Task: estimate the r²SCAN result for Rh2PtTi2Al2 in P21/m (2 + 2 superlattice).
Answer: avg. distance from Al to its 11 NNs 2.765 angstrom and avg. distance from Ti to its 11 NNs 2.816 angstrom